First-principles data

compound, functional, remark, energy of substitutional Ga above the most favourable Ga configuration there [eV], "energy of substitutional Ga paired with an Ru-site vacancy, relative to the lowest-energy Ga state there [eV]", "ΔE_int for Ga (interstitial or interstitialcy, relative to the most stable Ga state there) [eV]"
Ga diffusion along the [1-210] symmetric tilt boundary with a (10-12) boundary plane in hcp Ru, PBEsol, the same calculation in r2SCAN missed its lab check, 0.00, 1.39, 3.92